Bi2 Sb4 Se1 Te8 [Cm], (001) plane strained biaxially by +3.6%, remaining dimensions unchanged by DFT-r2SCAN => calculated Eg (direct) 0.453 eV
ordered Zr0.5Ti0.5MoSi [Pmn21] by r²SCAN+SOC => near-Fermi-level density of states (DOS, window half-width ≈ 0.4 eV) 0.465 states/eV per atom
C2 In2 Nb1 Zr3 [P3m1] by DFT-r2SCAN => elastic stiffness constant C33 235.0 GPa, elastic stiffness constant C44 89.73 GPa, VRH Poisson's ratio 0.233, longitudinal sound speed in the polycrystalline material 5.833 km s⁻¹, vt (polycrystal) 3.444 km s⁻¹, Debye temperature (elastic) 435.9 K
Mn5 Ta1 [P-62m] by DFT-r2SCAN => ρ 8.129 g/cm^3, mean NN distance 2.788 Å, unit-cell edge length a 4.862 Å, cell length c 4.547 Å, average Mn-site bond length (12 nearest neighbors) 2.798 Å
ordered Ge0.875Si0.125C [R3m], under 0.5 GPa by rev-vdW-DF2 => mean atomic volume 12 A^3/atom
Mn1 O6 Pb1 W1 [P312], ferromagnetic alignment by DFT-HSE06 => largest local magnetic moment (spin contribution) 2.954 μ_B
Co1 Ir1 [Pm-3m] by DFT-PBEsol (remark: not the ground state) => E_f 0.3 eV atom⁻¹
MnI3 [P63/mcm], spins parallel by rev-vdW-DF2+SOC => largest local magnetic moment (spin contribution) 3.726 μ_B, maximum absolute m_orb over all atomic sites 0.099 μ_B